At the RPBE//rev-vdW-DF2 level, SiH<sub>2</sub>CH<sub>3</sub>* on acac-precovered CoSi(100) (mixed Co–Si termination, 2.6 acac ligands/nm²) (1.56 nm² cell, acac: acetylacetonate) (remark: the same calculation in rev-vdW-DF2 missed its lab check on clean surfaces) shows a ΔE<sub>form</sub> with CH<sub>4</sub>, SiH<sub>4</sub> and H<sub>2</sub> gases as the energy reference of 1.14 eV.
According to PBEsol on HSE06 geometries, Sc on Hf's site in HfO2 in Pca21 (charge +1, spin 1, about C1 symmetry, nucleus: Sc with 7 O at 2.08 to 2.28 Å, part of the defect, 2.15 Å from the atom with the most spin) (remark: transition-metal guests' couplings missed their lab check; a lower, rearranged state exists; the electron may be partly the host's own) has a ⁴⁵Sc isotropic hfc constant of -8.23 MHz and an axial ⁴⁵Sc HFC parameter b (A<sub>∥</sub> = A<sub>iso</sub> + 2b) of 0.35 MHz.
At the transition-state theory on r²SCAN+rVV10 level, the reaction Si-O + H2 → Si-H + H-O of one molecule with one Si-O bond in amorphous ZrSiO4 (at one 1.64 Å bond picked as typical, with the attacked Si bonded to 4 O, and the leaving O to 2 Si at an angle of 120° to the bond) (remark: not checked against measurements; a learned potential made the glass; other bonds change too; the highest of 2 saddles; no tunnelling or back reaction) shows a log10 prefactor (s⁻¹, incl. ZPE term, 25 °C) of 11.2, a log10 prefactor (s⁻¹, incl. ZPE term, 400 °C) of 11.1 and a log10 prefactor (s⁻¹, incl. ZPE term, 900 °C) of 11.0.
At the HSE06 ΔSCF on r²SCAN+rVV10 geometries level, a surface O atom (bonded to H and Si, and to Ta of the adsorbate; donating an H bond to O; 0.1 Å below the adsorbate-free surface's top heavy atom) beside the adsorbed product of the step O-TaCl4* + NH3 → O-TaCl3(NH2)* + HCl (earlier: TaCl5 binds at O-H and loses Cl as HCl) on hydroxylated α-cristobalite SiO<sub>2</sub>(101) (single silanols, 4.9 OH/nm²) (coverage 0.61 per nm²) (remark: its lab check passed, but had no case like this; the product may have lower forms) shows an E<sub>B</sub>(O 1s) (adsorbate-free surface E<sub>vac</sub> = 0, calibrated to one experimental line) of 539.23 eV and an O 1s relative binding energy (substrate line set to zero) of 1.27 eV.
According to HSE06 hybrid DFT, a Si vacancy near the interface of SiO2 on Si(001) (model 3) (2.1 Å into the Si from interface 1, at a site bonded to 4 Si) (remark: one site in one model; one charge is only metastable; the defect moves or rebonds away from this site; includes a wider rearrangement of the stack; its rebonding leaves an atom further out short of a bond; this method missed its lab check) has an ε(-1/-2) − E<sub>VBM</sub>, a-SiO<sub>2</sub> of 4.87 eV and a separation between the amorphous SiO<sub>2</sub> conduction-band edge and the -1/-2 trap level, E<sub>C</sub> − E<sub>t</sub> of 2.60 eV.
According to PBE0-D3(BJ)//ωB97X-D3(BJ), the gas-phase dissociation SbCl2(NEtMe) → SbCl2 + NEtMe (remark: not checked against measurements) has a BDE at 0 K of 2.28 eV.
According to rev-vdW-DF2//r²SCAN+rVV10, Ge(110), with one H on each top Ge atom, after adsorbing 17.7 O per nm² (1.36 nm² cell) (remark: a rebuilt layer, which a real surface needn't reach; r2SCAN+rVV10 missed its lab check on level shifts) has a surface-modification-induced change in vacuum level relative to the electrostatic potential at the slab center of 1.95 eV.
According to HSE06+D3(BJ), a W vacancy near the interface of amorphous HfO2 on monolayer WSe2 (3.2 Å into the monolayer WSe2 from interface 2, at a site bonded to 6 Se) (remark: one site in one model; the carrier is trapped on other atoms nearby; this method missed its lab check) has a spacing of the (q/q−1) and (q+1/q) charge transition levels, U_eff = ε(q/q−1) − ε(q+1/q), at q = 0 of 0.35 eV.
At the PBEsol ΔSCF on r²SCAN geometries level, an O atom (bonded to 1 Ti at 1.85 Å and 2 Al at 1.98 to 2.00 Å; bonded to the added Ti; 3.9 Å into the amorphous Al2O3 from the electrode's outer plane) at Ti on Al's site (2.2 Å into the amorphous Al2O3 from the electrode's outer plane) in a stack of amorphous Al2O3 between TiN(001) electrodes with 5.2 more O per nm² (remark: atoms' shifts narrowly missed their lab check; one small model of the interface; the stack has a lower, rebuilt form; the oxide's binding energies are probably too high) shows an O 1s CEBE (zero at E<sub>F</sub>, scale calibrated to one measured line) of 530.31 eV.
According to HSE06 at r²SCAN's lattice, Y replacing La neighboring H at an interstitial site (Y<sub>La</sub>–H<sub>i</sub>) in hexagonal lanthanum oxide (charge -1, Cs symmetry) has a mean H–O distance over 6 neighbors of the defect H atom in a 70-site cell with one k-point of 2.568 angstrom.
According to PBEsol ΔSCF on r²SCAN+rVV10 geometries, a surface Zn atom (bonded to 4 O, and to N of the adsorbate; 1.1 Å below the adsorbate-free surface's top heavy atom) beside the adsorbed product of the step O-H* + Sn(iPr)(NMe2)3 → O-Sn(iPr)(NMe2)2* + HNMe2 on hydroxyl-terminated wurtzite ZnO(0001) with bridging OH at a surface density of 5.6 nm⁻² (coverage 0.92 per nm²) (remark: its lab check passed, but had no case like this; the slab has an unscreened polarization field; the slab's own field lowers the top's lines by roughly 0.2 eV against the substrate's; the product may have lower forms) has a Zn 2p3/2 relative binding energy (substrate line set to zero) of -0.17 eV.
At the r2SCAN meta-GGA level, nitrogen on the oxygen site with added hydrogen near the interface of a-Al<sub>2</sub>O<sub>3</sub> on a-InGaZnO<sub>4</sub> (6.5 Å into the amorphous InGaZnO4 from interface 1) (remark: one site in one model; a metastable level in HSE06; the glass itself may hold the carrier; the passivant doesn't stay bonded at the defect; includes a wider rearrangement of the stack; an unsure charge correction; its depth differs with its charge; the same calculation in HSE06 missed its lab check) shows an ε(+6/+5) − E<sub>VBM</sub>, a-InGaZnO<sub>4</sub> of 1.42 eV and an ε(+5/+4) − E<sub>VBM</sub>, a-InGaZnO<sub>4</sub> of 0.73 eV.
According to r2SCAN meta-GGA, an In atom (bonded to 5 O; 3.86 Å from the defect) at interstitial H (charge -1; as H on metal; nearest metals Ga at 1.7 Å, In at 1.8 Å, Ga at 2.7 Å, In at 3.1 Å and Ga at 3.3 Å) in amorphous In-Ga oxide (In:Ga = 1:1) (remark: not checked against measurements; a learned potential made the glass; usually not the lowest form at this charge; includes a lasting rearrangement of the glass; without the cell's charged background, about 0.2 eV higher per unit of positive charge; with the core hole its sign may differ) has a ΔE<sub>B</sub>(In 1s, initial state) with respect to the pristine-film In average of -0.16 eV and an In 1s BE shift (initial state only, same atom, defective minus pristine) of 0.25 eV.
At the r2SCAN meta-GGA level, titanium dioxide (TiO<sub>2</sub>) in I4<sub>1</sub>/amd (anatase structure, in tension along [110], other stresses relaxed) shows a σ<sub>true</sub> (tension, ε = 1%) of 1.83 GPa, a σ<sub>true</sub> (tension, ε = 2.5%) of 4.59 GPa and a σ<sub>true</sub> (tension, ε = 5%) of 9.23 GPa.
At the HISS level, a B-substituted Si dangling bond back-bonded to two C and one N near the interface between nitrided SiO<sub>2</sub> and 4H-SiC(11-20) (0.7 Å into the 4H-SiC from interface 2) (remark: one site in one model; not checked against measurements) shows a passivation reaction energy (negative if exothermic) exchanging atoms with α-rhombohedral B and Si (Fermi level at mid-gap of 4H-SiC) of -0.12 eV.
According to DFT (PBEsol), the band of the Si-O stretch of OH bonded to Si (the higher in wavenumber of 2 such; one mode per cell) on OH/NH-terminated β-Si<sub>3</sub>N<sub>4</sub>(0001) (6.0 OH nm⁻², 6.0 NH nm⁻²) (1.5 nm² cell) has an average bond length for the stretching mode of 1.638 angstrom.